First-principles data

SiO2/Si(001) interface with a Si dangling bond backed by two Si and one O (model 3), 0.7 Å into the Si from interface 2, total charge -1, reaction: Si-H + H in a bond of the channel → bare Si + H2 / HISS (remark: one path at one site in one model; the bonds that change differ from those named; the same calculation in HSE06 missed its lab check) / energy of the initial state relative to the neutral dangling bond alone, H2 in the gas and an electron at the conduction edge of Si -0.04 eV